[r²SCAN+D3(BJ)] HfSe2 (R-3m), -1.5% (0001) biaxial strain: strain energy = 5.604 meV atom⁻¹, average in-plane stress (σxx + σyy)/2 (tensile > 0) = -2.317 GPa
[PET-OMat-S+D3(BJ) (machine-learned potential)] ordered Sc0.25Al0.75N (Pm), +3% (100) biaxial strain: strain energy = 18.30 meV atom⁻¹, average in-plane stress (σxx + σyy)/2 (tensile > 0) = 8.136 GPa
[DFT (LDA)] HfZrN2O (I4mm), under uniaxial strain of +0.5% in the [110] direction: strain energy = 0.292 meV atom⁻¹, σ (uniaxial, tension positive) = 1.198 GPa
[mBEEF] ZnO (F-43m), +1.2% uniaxial strain along [001]: strain energy = -0.327 meV atom⁻¹, σ (uniaxial, tension positive) = -0.780 GPa
[DFT-r2SCAN] Y2TeSeF2 (C2/m), (010) plane strained biaxially by +1%, remaining dimensions unchanged: strain energy = 2.280 meV atom⁻¹, average in-plane stress (σxx + σyy)/2 (tensile > 0) = 1.571 GPa
[DFT-HSE06] InBiO4 (P2/c), (001) plane strained biaxially by +3%, remaining dimensions unchanged: strain energy = 22.93 meV atom⁻¹, average in-plane stress (σxx + σyy)/2 (tensile > 0) = 8.811 GPa
[DFT-PBEsol] ordered AgGaS1.5Te0.5 (C2), -3% (001) biaxial strain: strain energy = 9.302 meV atom⁻¹, average in-plane stress (σxx + σyy)/2 (tensile > 0) = -2.122 GPa
[DFT-PBEsol] cubic SrCl2, +1.2% (111) biaxial strain: strain energy = 0.939 meV atom⁻¹, average in-plane stress (σxx + σyy)/2 (tensile > 0) = 0.528 GPa
[DFT-r2SCAN] L12 Pt3Ni (Pm-3m), +4.5% shear strain between [110] and [001] (remark: doubtful: the cells may be in different spin or electronic states, so their differences needn't come from the stated change): strain energy = 0.714 meV atom⁻¹
[DFT-PBEsol] anatase (TiO2), +1.5% strain along [110], no Poisson relaxation: strain energy = 2.357 meV atom⁻¹, σ (uniaxial, tension positive) = 4.576 GPa
[DFT-r2SCAN] α-SnS (Pnma), +2% (100) biaxial strain: strain energy = 4.230 meV atom⁻¹, average in-plane stress (σxx + σyy)/2 (tensile > 0) = 1.308 GPa
[PET-MAD-S 1.6 (machine-learned potential)] ordered Mg0.4Cd0.6Se0.2Te0.8 (R3m), (10-10) plane strained biaxially by +2.4%, remaining dimensions unchanged: strain energy = 10.19 meV atom⁻¹, average in-plane stress (σxx + σyy)/2 (tensile > 0) = 1.935 GPa
[DFT-r2SCAN] B-V2O5 (C2/c), +3% biaxial strain in the (010) plane: strain energy = 14.93 meV atom⁻¹, average in-plane stress (σxx + σyy)/2 (tensile > 0) = 7.532 GPa
[DFT-PBEsol] ordered ZnYCuAs1.5P0.5 (Cm), (001) plane strained biaxially by +2%, remaining dimensions unchanged: strain energy = 9.016 meV atom⁻¹, average in-plane stress (σxx + σyy)/2 (tensile > 0) = 3.751 GPa
[DFT-PBEsol] LuTaSe4 (P2/c), -3% strain along [010], no Poisson relaxation: strain energy = 7.583 meV atom⁻¹, σ (uniaxial, tension positive) = -3.566 GPa
[DFT-PBEsol] epsilon-Au3In, -3% strain along [001], no Poisson relaxation (remark: doubtful): strain energy = 9.531 meV atom⁻¹
[PET-MAD-S 1.6 (machine-learned potential)] ordered Mg0.25Zn0.75S (P-43m), (001) plane strained biaxially by -4.5%, remaining dimensions unchanged: strain energy = 42.95 meV atom⁻¹, average in-plane stress (σxx + σyy)/2 (tensile > 0) = -8.312 GPa
[DFT-PBEsol] chalcopyrite AgInSe2 (I-42d), +1.5% biaxial strain in the (110) plane: strain energy = 2.898 meV atom⁻¹, average in-plane stress (σxx + σyy)/2 (tensile > 0) = 1.136 GPa
[N12] Cd3Hg3Se5Te (P3m1), -1% (10-10) biaxial strain: strain energy = 1.318 meV atom⁻¹, average in-plane stress (σxx + σyy)/2 (tensile > 0) = -0.639 GPa
[CHGNet 0.3.0 (machine-learned potential)] ilmenite-type LiNbO3 (R-3), -2% biaxial strain in the (11-20) plane: strain energy = 2.959 meV atom⁻¹, average in-plane stress (σxx + σyy)/2 (tensile > 0) = -2.098 GPa
[DFT-PBEsol] kesterite-type Cu2ZnSnSe4, +3% shear, axes [110] and [001]: strain energy = 2.255 meV atom⁻¹, shear stress σs = 1.074 GPa
[SevenNet-l3i5 (machine-learned potential)] ZnIn2TiO6 (R3), under uniaxial strain of -4.5% in the [0001] direction: strain energy = 3.485 meV atom⁻¹, σ (uniaxial, tension positive) = -2.687 GPa
[DFT-r2SCAN] KCdSbCl6 (P312), -1% (0001) biaxial strain: strain energy = 0.643 meV atom⁻¹, average in-plane stress (σxx + σyy)/2 (tensile > 0) = -0.333 GPa
[PET-OMat-S+D3(BJ) (machine-learned potential)] AgSnSb (F-43m), under uniaxial strain of +1.5% in the [001] direction: strain energy = 0.836 meV atom⁻¹, σ (uniaxial, tension positive) = 0.659 GPa